Calculated properties

We ran r²SCAN+rVV10 on WMo2Se2Te4 (P3m1, No. 156) ((0001) biaxial strain, ε = +2%) (remark: without LO-TO splitting) and found that its highest optical phonon frequency at Γ is 294 cm⁻¹.

We ran GGA-PBEsol on silver (Ag) (Fm-3m, No. 225) (ε = +1.6% along [111], all other strain components zero) and found that its density of electronic states g(E) within roughly 0.2 eV on either side of the Fermi level is 0.265 states/eV per atom, its Fermi-surface average of vF is 14.12 10⁵ m/s, its Drude ħω_p (rms average over x, y and z) is 9.125 eV, its unscreened plasma energy in the basal plane is 9.141 eV, its c-axis Drude plasma frequency is 9.094 eV and its product of resistivity and electron mean free path, averaged over directions is 8.463 10⁻¹⁶ Ω m². In experiments on unstrained Ag (Fm-3m), the plasma energy is 9.2 eV (Drude fit with constant interband permittivity), the plasma energy is 9.2 eV (optical constants) and the plasma energy is 8.81 eV.

We ran r²SCAN on sinoite (disilicon dinitride oxide) ((010) biaxial strain, ε = -1.5%) and found that its strain energy Es is 5.891 meV per atom and its mean in-plane normal stress in the tension-positive convention is -5.302 GPa.

When HfNb2MoC4 (P2/m, No. 10) is calculated with GGA-PBEsol, the ΔHf is -0.56 eV/atom.

When SrAg2Al3 (P6/mmm, No. 191) is calculated with PET-OMAD-S (machine-learned potential), the Voigt–Reuss–Hill shear modulus is 42.87 GPa, the Hill Young's modulus EH is 107.3 GPa, the C11 is 119.2 GPa, the C12 is 39.26 GPa, the C13 is 45.79 GPa and the C33 is 152.2 GPa.

We ran rMS-RPBEl on Ni6Ga4AlSi (I4/mmm, No. 139) (remark: doubtful: it includes the strain energy of another functional's geometry) and found that its ΔHf is -0.47 eV/atom.

When NiAl4Si (P4/mmm, No. 123) is calculated with HSE, the computed Eg is 0.00 eV.

When Li3Te2 (P-3m1, No. 164) is calculated with GGA-PBEsol, the out-of-plane (c-axis) ρλ product is 10.10 10⁻¹⁶ Ω m².